At the DFT-LDA level, Al4 Ni5 Sc1 in P4/mmm shows a density of states N(E) averaged over approximately EF ± 0.2 eV of 0.508 states/eV per atom.
According to r2SCAN meta-GGA, La2 Mg1 Sr1 in Pmm2 has a calculated E_gap of 0.0 eV.
According to PBEsol+SOC, Mo3PtSe8 in R-3 has a density of states N(E) averaged over approximately EF ± 0.4 eV of 0.545 states/eV per atom, a largest atomic spin magnetic moment of 1.220 μB and a largest orbital moment magnitude on any atom of 0.021 μB.
According to PET-MAD-S 1.6 (machine-learned potential), Ge3 Pt1 Sr1 in I4mm has a volume of 21 Å^3/atom.